{"compound": "H-terminated Si(110) except at the reaction site", "system": "reaction SiHCl3(g) → SiCl3* + H* (dissociative adsorption) at two bonded surface atoms (bare Si and bare Si), slab model with a 1.25 nm² lateral cell", "method": "transition-state theory on rev-vdW-DF2//r2SCAN+rVV10", "remark": "r2SCAN+rVV10 missed its lab check on barriers", "log10(k/s⁻¹) from the adsorbed state at 800 °C": 9.0, "log10(k/s⁻¹) from the adsorbed state at 1000 °C": 9.4}
{"compound": "clean Si0.5Ge0.5(001)-(2×1), coherently strained to the Si lattice constant (−2.0%)", "system": "reaction SiH4(g) → SiH3* + H* (dissociative adsorption) at the two atoms of one dimer (bare Ge and bare Ge), slab model with a 2.36 nm² lateral cell", "method": "transition-state theory on HSE06-D3(BJ)//r2SCAN+rVV10", "remark": "r2SCAN+rVV10 missed its lab check on barriers; one random arrangement of the alloy", "log10(k/s⁻¹) from the adsorbed state at 800 °C": 8.8, "log10(k/s⁻¹) from the adsorbed state at 1000 °C": 9.3}